Calculated properties

CaNi2P4(100) surface [Fddd], 6.4 Å film by PBEsol → DOS within ~0.2 eV of EF 0.505 states/eV per atom
Mn2FeGe(110) surface [F-43m], 4.0 Å film by r2SCAN → DOS within ~0.2 eV of EF 0.678 states/eV per atom, spin polarization around the Fermi energy -33.28 %, highest spin magnetic moment among all atomic sites 4.184 μ_B